First-principles data

When an interstitial C defect in the near-interface region of a SiO₂/4H-SiC(112̄0) stack (4.7 Å from interface 1 in the amorphous SiO₂ layer, with 2 O and 1 Si nearest neighbors at charge +2 versus 1 O and 2 Si at charge -2) is calculated with TASK (remark: one site in one model; one charge is only metastable; not converged with the cell's size; the same calculation in HSE06 missed its lab check), the -1/-2 CTL referenced to the 4H-SiC VBM is 3.22 eV.